Computed values

In₂O₃ in the amorphous phase, H atom (neighbours In at 1.90 Å (which has 4 O), In at 2.04 Å (5 O); nearest O at 2.57 and 2.64 Å) at interstitial H (charge -1; as H on metal; nearest metals In at 1.9 Å, In at 2.0 Å, In at 2.8 Å, In at 3.0 Å and In at 3.3 Å) by HSE06 on r²SCAN geometries (remark: such values missed their lab check, which had only other elements; a learned potential made the glass; usually not the lowest form at this charge) → quadrupole coupling C_Q of ²H 0.057 MHz, field-gradient asymmetry η 0.14
protolytic elimination of CH₄ from AlH(CH₃)I + HI to form AlHI₂ in the gas phase by r²SCAN-D4//ωB97X-D3(BJ) (remark: the same calculation in ωB97M-V missed its lab check on activation energies) → activation enthalpy at 298 K (from separated reactants, singlet path) -4.7 kJ/mol
bare Ti(0001), surface Ti atom (bonded to 9 Ti, and to 3 C of the adsorbate; 0.2 Å above the adsorbate-free surface's top heavy atom) beside reacted acetylacetone (enol) (split into C5H7O (on Ti), O (on Ti) and H (on Ti)), coverage 0.84 per nm² by RPBE ΔSCF on r²SCAN+rVV10 geometries (remark: its lab check passed, but had no case like this; other products may be lower) → core-level Ti 2p3/2 binding energy (from the Fermi level, calibrated to one measured line) 453.75 eV, core-level Ti 2p3/2 binding-energy shift (relative to the substrate's own line) 0.01 eV
Al₂O₃ on gallium-terminated (001) GaAs, O atom (bonded to 2 Ga at 1.82 to 1.97 Å and 1 Al at 1.84 Å; 1.8 Å from the defect's centre; 0.3 Å into the amorphous Al2O3 from the interface) at a Ga dangling bond (backed by two As and one O) (charge +1; 0.9 Å into the GaAs from the interface) in a stack by r²SCAN ΔSCF on HSE06 geometries (remark: atoms' shifts narrowly missed their lab check; one small model of the interface) → core-level O 1s binding-energy shift (relative to the mean line inside the amorphous Al2O3 without the defect) -0.45 eV
Ru(0001), with a quarter layer of O in hcp hollows (2×2), band of the rock of CH3 bonded to three Ru (the lower in wavenumber of 2 such; one mode per cell) at the reacting site after the step AlMe3 → AlMe2* + Me*, 1.0 nm² cell by DFT-PBEsol (remark: such values missed their lab check in r2SCAN+rVV10; the product may have lower forms) → harmonic wavenumber 549 cm-1
pristine Ag(111), ordered monolayer of the alkyne C10H18 (R-C≡CH → RCC* + ½ H2, R = octyl), 5.56 molecules per nm², 2 per cell by BEEF-vdW on rev-vdW-DF2 geometries (remark: not checked against measurements) → reaction energy per molecule (from the uncoated surface and the gas, negative if favourable) -0.24 eV, work function of the uncoated surface 4.65 eV
amorphous indium gallium oxide with an atomic In:Ga ratio of 1:2, O atom (bonded to 1 In and 2 Ga; 2.40 Å from the defect) at an O vacancy holding one H (charge -1; as H on metal; the missing O was bonded to 1 In and 3 Ga; nearest metals Ga at 1.7 Å, Ga at 1.9 Å, Ga at 2.2 Å, In at 2.5 Å and Ga at 3.4 Å) by DFT-r2SCAN (remark: not checked against measurements; a learned potential made the glass; it may ionize in a larger cell; metals trap two of the electrons, and in HSE06 such forms are almost never as stable as charge +1; without the cell's charged background, about 0.2 eV higher per unit of positive charge; with the core hole its sign may differ) → initial-state O 1s binding-energy shift (relative to its element's mean in the defect-free film) 0.05 eV, initial-state O 1s binding-energy shift (relative to the same atom without the defect) -0.05 eV
clean (1̄11) face of HfO₂ in the monoclinic phase, F atom (in F3S; bonded to S, and to Hf of the surface; F-S 1.82 Å, F-surface Hf 2.25 Å) of reacted SF4 (split into F3S (on Hf and O) and F (on Hf)), coverage 0.76 per nm² by HSE06 ΔSCF on r²SCAN+rVV10 geometries (remark: not checked against measurements; other products may be lower) → core-level F 1s binding-energy shift (relative to F bonded to S in gaseous SF4, a mean over 4 such atoms) -2.84 eV